Simulation summary

DFT-HSE06 predicts that Cu2Re3Se6 (space group C2/c) has a calculated least direct gap of 1.52 eV.

PBE0 predicts that rhombohedral AlO6Sc3 (space group R-3, no. 148) has a net magnetic moment of 0.0 μB per atom.

DFT-r2SCAN predicts that hexagonal PdRaZn (space group P6_3/mmc, no. 194) has a volume of 28 Å³ per atom.

DFT-r2SCAN gives orthorhombic B2O6Zn3 (space group Pnnm, no. 58) a net magnetic moment of 0.0 μB per atom.

r²SCAN+rVV10 gives hexagonal MgNa2Sn (space group P6_3/mmc, no. 194) a formation energy of -0.3 eV per atom.

DFT-r2SCAN predicts that RbLuO2 (space group R-3m) has a net magnetic moment of 0.0 μB per atom.

VASP (PBE, rigid bands) gives CN|Ge4|CN at −0.5% strain with 20×10¹² electrons per cm² a Stark shift of the gap of -20 meV.

Quantum ESPRESSO (PBE, unrelaxed) gives the ScIr (B2) phase at Ir richness 0.8 a mean surface energy of 1.80 J/m², a share of {100} facets of 10.7 % and a mean work function of 3.41 eV.

DFT-r2SCAN gives hexagonal CdPdSm (space group P-62m, no. 189) (remark: 4f moments left out) a net magnetic moment of 0.0 μB per atom.

DFT-r2SCAN predicts that hexagonal CaMgSi (space group P6_3/mmc, no. 194) has a net magnetic moment of 0.0 μB per atom.

optB86b-vdW gives the (001) surface of Cu2CdI4 (space group I222) a surface energy of 0.1 J/m².

r²SCAN+rVV10 gives Rb2SiS3 (space group C2/m) a net magnetic moment of 0.0 μB per atom.

DFT-PBEsol predicts that tetragonal Co3Lu2Si5 (space group P4/mnc, no. 128) has a volume of 14 Å³ per atom.

DFT-PBE gives the (110) face of tetragonal B4LaRu4 (space group P4_2/n, no. 86) a surface energy of 2.0 J/m².

DFT-r2SCAN gives monoclinic F6K2Zr (space group C2/c, no. 15) a net magnetic moment of 0.0 μB per atom.

VASP (PBEsol with hybrid band edges) predicts that GaAs doped to 10^20.4 cm⁻³ with beryllium and grown at 900 °C with the anion chemical potential a fraction 0.8 of the way from the anion-poor to the anion-rich limit has a log10 of the holes per cm³ of 20.25, an acceptor level of 0.0202 eV, a log10 of the solubility per cm³ of 20.23 and a supersaturation of 0.0581 eV.

DFT-r2SCAN gives cubic LiMg2Sc (space group Fm-3m, no. 225) a volume of 22 Å³ per atom.

DFT-r2SCAN gives YCuCl4 (space group I41/a) a net magnetic moment of 0.0 μB per atom.

DFT-PBE predicts that the (001) face of tetragonal Ge2KPt2 (space group I4/mmm, no. 139) has a surface energy of 0.3 J/m².

DFT-PBE gives tetragonal Li5O3Rb (space group P4/mmm, no. 123) a net magnetic moment of 0.0 μB per atom.

PET-MAD, by classical dynamics predicts that Ba2ClF3 (space group P-3m1) (element: F, temperature: 800, vacancies: 0) (remark: an upper limit) has a log10 of F's ionic conductivity (or its upper limit) at 800 K in the perfect crystal, in dynamics under a universal potential of -1.91 S/cm.

DFT-PBE gives tetragonal Pb4Ra3Rh4 (space group I4/mmm, no. 139) a volume of 30 Å³ per atom.

DFT-r2SCAN gives the (121) face of orthorhombic Cu4Ge4Tm3 (space group Immm, no. 71) (remark: on (121), with the saddle 0.10 eV below the gas) a barrier to splitting gaseous NH3 in r2SCAN of 0.00 eV.

Our DFT code (PBEsol) predicts that Cu: the Cu(100) surface with 1 O and 1 H added, structure 3a71d4 has an energy from the start of -0.08 eV.